First-principles data

wurtzite BeO (P63mc), Pt on Be's site | r2SCAN meta-GGA | net atomic charge of Pt from Bader analysis, defect charge state +3: 1.68 e | net atomic charge of Pt from Bader analysis, defect charge state +1: 1.16 e | net atomic charge of Pt from Bader analysis, defect charge state -1: 0.34 e | net atomic charge of Pt from Bader analysis, defect charge state -2: -0.33 e | net atomic charge of Pt from Bader analysis, defect charge state -4: -1.62 e